Simulation summary

FeAl3 (iron trialuminide) (P4_2/mnm) | r2SCAN | formation energy: -0.22 eV per atom; vs observed: FeAl3 (C2/m): formation enthalpy = -27 kcal/mol (298 K)
rock-salt hafnium carbide (Fm-3m) | HSE12s | density of states within about 0.4 eV of the Fermi level: 0.103 states/eV per atom
L12 InNi3 (311) surface, 4.4 Å thick | PBEsol | magnetic moment: 0.23 μB per atom
AlCu2AuS4 (I-42m), neutral sulfur antisite on the gold site (SAu), 32-atom supercell | HSE06 | density of states within about 0.4 eV of the Fermi level: 0.467 states/eV per atom
Zr2N2Te (P-3m1) | HSE06 | density of states within about 0.4 eV of the Fermi level: 0.079 states/eV per atom
Ag2GeSiS4 (Pmn21) | PET-OMAD-S (machine-learned potential) (remark: without LO-TO splitting) | highest zone-center phonon: 509 cm⁻¹
Ba6O5F (C2/m) | PBEsol | density of states within about 0.4 eV of the Fermi level: 0.178 states/eV per atom
CaWO4 (calcium tungstate) (C2/c), niobium substitutional on tungsten (NbW), 1/4 substitution | optPBE-vdW | substitution energy: 0.73 eV
Ni2SrGe2 (Fmmm) | rev-vdW-DF2 | density of states within about 0.4 eV of the Fermi level: 0.634 states/eV per atom
Zn2CuTa (P4/mmm) | MACE-MPA-0 (machine-learned potential) | volume: 14.4 Å³ per atom
InIr2Mg (Fm-3m), neutral magnesium antisite on the indium site (MgIn), 32-atom supercell | HSE06 | density of states within about 0.4 eV of the Fermi level: 0.258 states/eV per atom
TaCo2Al5 (I4/mmm), (100) surface, 3.9 Å film | r2SCAN+rVV10 | magnetic moment: 0.27 μB per atom
RbKNaSb (P-3m1) | MS1 | electron effective mass: 0.17 electron masses
Ag3Pt2 (10-11) surface (R-3m), 4.8 Å thick | PET-MAD-S 1.6 (machine-learned potential) | surface energy: 1.44 J/m²
W2Si (Fddd), (010) surface, 8.4 Å film | PBEsol | density of states within about 0.2 eV of the Fermi level: 0.737 states/eV per atom
FeVTa6 (100) surface (I4/mmm), 4.5 Å thick | r2SCAN | mean distance to the nearest neighbour: 2.538 Å | distance between the film's outermost nuclei: 2.362 Å | shortest distance between two atoms: 2.389 Å